In9GaPb2 intermetallic [P4/mmm], (010) biaxial strain, ε = +0.5%
functional: PET-OMat-S (machine-learned potential)
total energy per atom referenced to zero strain: -0.054 meV/atom
average in-plane stress (tensile positive): -0.050 GPa